TiN (100), bare, reaction SiPh(OMe)3 → SiPh(OMe)2* + OMe* (SiPh(OMe)3 = trimethoxy(phenyl)silane), 1.16 nm² cell by r2SCAN+rVV10 (remark: this method missed its lab check on barriers; crowded by its periodic images) -> activation barrier (from the adsorbed state) 1.14 eV, transition-state energy (relative to the separated reactants) -1.35 eV
amorphous Si3N4 slab terminated by F (4.3 per nm²) and NH (4.3 per nm²), reaction N-H* + Ru(tmm)(CO)3 → N-Ru(CO)3(tmm·H)* (Ru(tmm)(CO)3 = tricarbonyl(trimethylenemethane)ruthenium), 1.16 nm² cell by ωB97M-V//r2SCAN+rVV10 (remark: r2SCAN+rVV10 missed its lab check on barriers; its edge-sharing tetrahedra may be unusually reactive; one patch of a glass that a learned potential made; the saddle may be that of another motion; the slab has a lower form) -> activation barrier (from the adsorbed state) 1.67 eV, transition-state energy (relative to the separated reactants) 0.94 eV
(2×1)-reconstructed Si(100) surface with each dimer atom capped by a single F, etch step (*Si)2(*SiF)SiF + HF(g) → (*Si)2SiF2 + *SiHF (HF breaking the Si-Si dimer bond; doped with As; As in place of a subsurface Si, two bonds from the site), 1.18 nm² cell by HSE06-D3(BJ)//r2SCAN+rVV10 (remark: r2SCAN+rVV10 missed its lab check on barriers; a state is metallic, and so sensitive to the k-mesh; for very heavy doping, and the dopant's effect is uncertain by about 0.1 eV; its electronic state is in doubt) -> activation barrier (from the adsorbed state) 1.64 eV, transition-state energy (relative to the separated reactants) 1.32 eV, reverse barrier 2.60 eV
α-cristobalite SiO2(101) with 4.9 single Si-OH groups per nm², reaction O-Mo(NtBu)2(NMe2)* + H → O-Mo(NtBu)2* + HNMe2 (ligand's removal by a hydrogen atom; following O-H* + Mo(NtBu)2(NMe2)2 → O-Mo(NtBu)2(NMe2)* + HNMe2; the grafted Mo is bonded to one O of the surface), 1.63 nm² cell by HSE06-D3(BJ)//r2SCAN+rVV10 (remark: not checked against measurements; the surface has already gained unpaired spins) -> activation barrier (from the adsorbed state) 0.25 eV
otherwise clean Si(001)-2×1, reaction H* + Cl* → HCl(g) (recombinative desorption) at the two atoms of one dimer (Si-H and Ge-Cl), 2.36 nm² cell by HSE06-D3(BJ)//r2SCAN+rVV10 (remark: r2SCAN+rVV10 missed its lab check on barriers; no saddle was found) -> activation barrier 2.25 eV
amorphous WO3 with 4.1 OH per nm² (a model of tungsten's native oxide), carrying the product of O-H* + MoO2Cl2 → O-MoO2Cl* + HCl, reaction MoO2Cl* + H2 → (MoO2Cl·H2)* (with its H-H bond parted), 1.46 nm² cell by HSE06-D3(BJ)//r2SCAN+rVV10 (remark: not checked against measurements; a spin crossing wasn't calculated; one patch of a glass that a learned potential made; the path was followed in a higher electronic state; the precursor's own reaction is doubtful) -> activation barrier (from the adsorbed state) 1.74 eV, transition-state energy (relative to the separated reactants) 1.69 eV
amorphous Al2O3 surface with an OH density of 7.2 nm⁻², reaction acetone → C3H5O* + H* (as an enolate), 1.11 nm² cell by rev-vdW-DF2//r2SCAN+rVV10 (remark: r2SCAN+rVV10 missed its lab check on barriers; a lower path may exist; includes a surface proton's move; one patch of a glass that a learned potential made; other bonds change too; the slab has a lower form) -> activation barrier (from the adsorbed state) 1.09 eV
amorphous HfO2 surface with an OH density of 6.7 nm⁻², reaction C6H11* + H2 → C6H12 + H* at a full inhibitor layer of 3-hexyne (bound by hexyne + H* → C6H11*; 2.5 per nm²), 1.19 nm² cell by HSE06-D3(BJ)//r2SCAN+rVV10 (remark: r2SCAN+rVV10 missed its lab check on layers' densities and losses; a higher saddle may lie on the way; one patch of a glass that a learned potential made) -> activation barrier (from the adsorbed state) 2.91 eV, transition-state energy (relative to the separated reactants) 2.83 eV